BaSr3F4I4, sheet | PBEsol (remark: doubtful) | mean distance from Ba to its 4 nearest neighbours: 2.626 Å
Zn3Pb2BaO6 in #5 | PBE | mean distance from Ba to its 4 nearest neighbours: 2.773 Å | mean distance from Pb to its 4 nearest neighbours: 2.483 Å
BaSrF2Cl2 in Imma | PBE | mean distance from Ba to its 4 nearest neighbours: 2.677 Å